Calculated properties

GGA-PBEsol predicts that TiV2O4 in Fd-3m (temperature: 300) (remark: without scattering by spins) has a phonon thermal conductivity κph in the best heat-conducting direction at 300 K (Boltzmann transport, PBEsol functional) of 2.24 W/m-K, an average lattice thermal conductivity of the isotopically pure crystal at 300 K (BTE, PBEsol) of 2.24 W/m-K, an a-axis lattice thermal conductivity at 300 K (BTE, PBEsol) of 2.24 W/m-K, a PBEsol phonon thermal conductivity in the b direction at 300 K from Boltzmann transport theory of 2.24 W/m-K and a PBEsol phonon thermal conductivity in the c direction at 300 K from the Boltzmann transport equation of 2.24 W/m-K.
GGA-PBEsol gives CuZn2AlTe4 in I-42m (temperature: 300) a phonon thermal conductivity κph in the best heat-conducting direction at 300 K (Boltzmann transport, PBEsol functional) of 12.35 W/m-K, an average lattice thermal conductivity of the isotopically pure crystal at 300 K (BTE, PBEsol) of 12.58 W/m-K, a 4ph share of the total scattering rate of heat-carrying phonons in a PBEsol phonon BTE calculation at 300 K of 18.0 %, a thermal-conductivity-weighted median phonon mean free path Λ50 at 300 K (Boltzmann transport, PBEsol) of 296.7 nm, an a-axis lattice thermal conductivity at 300 K (BTE, PBEsol) of 12.35 W/m-K and a PBEsol phonon thermal conductivity in the b direction at 300 K from Boltzmann transport theory of 12.35 W/m-K.
GGA-PBEsol predicts that ferroelectric BaAl2O4 (temperature: 300) has a phonon thermal conductivity κph in the best heat-conducting direction at 300 K (Boltzmann transport, PBEsol functional) of 2.04 W/m-K, an average lattice thermal conductivity of the isotopically pure crystal at 300 K (BTE, PBEsol) of 1.36 W/m-K, a 4ph share of the total scattering rate of heat-carrying phonons in a PBEsol phonon BTE calculation at 300 K of 16.5 %, a thermal-conductivity-weighted median phonon mean free path Λ50 at 300 K (Boltzmann transport, PBEsol) of 1.1 nm, an a-axis lattice thermal conductivity at 300 K (BTE, PBEsol) of 1.02 W/m-K and a PBEsol phonon thermal conductivity in the b direction at 300 K from Boltzmann transport theory of 1.02 W/m-K.
GGA-PBEsol gives AgCd2GaTe4 in I-42m (temperature: 300) a phonon thermal conductivity κph in the best heat-conducting direction at 300 K (Boltzmann transport, PBEsol functional) of 2.84 W/m-K, an average lattice thermal conductivity of the isotopically pure crystal at 300 K (BTE, PBEsol) of 2.84 W/m-K, a 4ph share of the total scattering rate of heat-carrying phonons in a PBEsol phonon BTE calculation at 300 K of 24.7 %, a thermal-conductivity-weighted median phonon mean free path Λ50 at 300 K (Boltzmann transport, PBEsol) of 111.2 nm, an a-axis lattice thermal conductivity at 300 K (BTE, PBEsol) of 2.84 W/m-K and a PBEsol phonon thermal conductivity in the b direction at 300 K from Boltzmann transport theory of 2.84 W/m-K.
GGA-PBEsol predicts that Ge(TeO3)2 in P2_1/c (temperature: 300) has a phonon thermal conductivity κph in the best heat-conducting direction at 300 K (Boltzmann transport, PBEsol functional) of 8.40 W/m-K, an average lattice thermal conductivity of the isotopically pure crystal at 300 K (BTE, PBEsol) of 5.25 W/m-K, a 4ph share of the total scattering rate of heat-carrying phonons in a PBEsol phonon BTE calculation at 300 K of 8.0 %, a thermal-conductivity-weighted median phonon mean free path Λ50 at 300 K (Boltzmann transport, PBEsol) of 40.8 nm, an a-axis lattice thermal conductivity at 300 K (BTE, PBEsol) of 8.28 W/m-K and a PBEsol phonon thermal conductivity in the b direction at 300 K from Boltzmann transport theory of 3.00 W/m-K.
GGA-PBEsol gives wurtzite-derived Mg2SbN3 in Cmc21 (temperature: 300) a phonon thermal conductivity κph in the best heat-conducting direction at 300 K (Boltzmann transport, PBEsol functional) of 43.35 W/m-K, an average lattice thermal conductivity of the isotopically pure crystal at 300 K (BTE, PBEsol) of 38.50 W/m-K, a 4ph share of the total scattering rate of heat-carrying phonons in a PBEsol phonon BTE calculation at 300 K of 2.7 %, a thermal-conductivity-weighted median phonon mean free path Λ50 at 300 K (Boltzmann transport, PBEsol) of 220.1 nm, an a-axis lattice thermal conductivity at 300 K (BTE, PBEsol) of 33.73 W/m-K and a PBEsol phonon thermal conductivity in the b direction at 300 K from Boltzmann transport theory of 34.54 W/m-K.
GGA-PBEsol gives Al2SiTe in I-42d (temperature: 300) a phonon thermal conductivity κph in the best heat-conducting direction at 300 K (Boltzmann transport, PBEsol functional) of 14.19 W/m-K, an average lattice thermal conductivity of the isotopically pure crystal at 300 K (BTE, PBEsol) of 13.99 W/m-K, a 4ph share of the total scattering rate of heat-carrying phonons in a PBEsol phonon BTE calculation at 300 K of 10.5 %, a thermal-conductivity-weighted median phonon mean free path Λ50 at 300 K (Boltzmann transport, PBEsol) of 212.5 nm, an a-axis lattice thermal conductivity at 300 K (BTE, PBEsol) of 14.19 W/m-K and a PBEsol phonon thermal conductivity in the b direction at 300 K from Boltzmann transport theory of 14.19 W/m-K.
GGA-PBEsol gives LaCrTeO6 in P-31c (temperature: 300) (remark: without scattering by spins) a phonon thermal conductivity κph in the best heat-conducting direction at 300 K (Boltzmann transport, PBEsol functional) of 7.17 W/m-K, an average lattice thermal conductivity of the isotopically pure crystal at 300 K (BTE, PBEsol) of 6.60 W/m-K, an a-axis lattice thermal conductivity at 300 K (BTE, PBEsol) of 7.17 W/m-K, a PBEsol phonon thermal conductivity in the b direction at 300 K from Boltzmann transport theory of 7.17 W/m-K and a PBEsol phonon thermal conductivity in the c direction at 300 K from the Boltzmann transport equation of 5.35 W/m-K.
GGA-PBEsol predicts that Zn3BeTe4 in P-43m (temperature: 300, grain: 20) has a phonon thermal conductivity κph in the best heat-conducting direction at 300 K (Boltzmann transport, PBEsol functional) of 16.45 W/m-K, an average lattice thermal conductivity of the isotopically pure crystal at 300 K (BTE, PBEsol) of 17.21 W/m-K, a 4ph share of the total scattering rate of heat-carrying phonons in a PBEsol phonon BTE calculation at 300 K of 16.8 %, a thermal-conductivity-weighted median phonon mean free path Λ50 at 300 K (Boltzmann transport, PBEsol) of 357.3 nm, an a-axis lattice thermal conductivity at 300 K (BTE, PBEsol) of 16.45 W/m-K and a PBEsol phonon thermal conductivity in the b direction at 300 K from Boltzmann transport theory of 16.45 W/m-K.
GGA-PBEsol predicts that LiMgPdSn-type TiFeCoAl (temperature: 300) (remark: without scattering by electrons) has a phonon thermal conductivity κph in the best heat-conducting direction at 300 K (Boltzmann transport, PBEsol functional) of 55.30 W/m-K, an average lattice thermal conductivity of the isotopically pure crystal at 300 K (BTE, PBEsol) of 61.60 W/m-K, an a-axis lattice thermal conductivity at 300 K (BTE, PBEsol) of 55.30 W/m-K, a PBEsol phonon thermal conductivity in the b direction at 300 K from Boltzmann transport theory of 55.30 W/m-K and a PBEsol phonon thermal conductivity in the c direction at 300 K from the Boltzmann transport equation of 55.30 W/m-K.
GGA-PBEsol gives Zn2GeSiN4 in Pmn2_1 (temperature: 300) a phonon thermal conductivity κph in the best heat-conducting direction at 300 K (Boltzmann transport, PBEsol functional) of 62.37 W/m-K, an average lattice thermal conductivity of the isotopically pure crystal at 300 K (BTE, PBEsol) of 61.79 W/m-K, a 4ph share of the total scattering rate of heat-carrying phonons in a PBEsol phonon BTE calculation at 300 K of 3.9 %, a thermal-conductivity-weighted median phonon mean free path Λ50 at 300 K (Boltzmann transport, PBEsol) of 566.7 nm, an a-axis lattice thermal conductivity at 300 K (BTE, PBEsol) of 59.38 W/m-K and a PBEsol phonon thermal conductivity in the b direction at 300 K from Boltzmann transport theory of 49.64 W/m-K.
GGA-PBEsol gives CuIn2PSe2 in I-4m2 (temperature: 300) (remark: without scattering by electrons) a phonon thermal conductivity κph in the best heat-conducting direction at 300 K (Boltzmann transport, PBEsol functional) of 11.54 W/m-K, an average lattice thermal conductivity of the isotopically pure crystal at 300 K (BTE, PBEsol) of 10.80 W/m-K, an a-axis lattice thermal conductivity at 300 K (BTE, PBEsol) of 11.54 W/m-K, a PBEsol phonon thermal conductivity in the b direction at 300 K from Boltzmann transport theory of 11.54 W/m-K and a PBEsol phonon thermal conductivity in the c direction at 300 K from the Boltzmann transport equation of 9.10 W/m-K.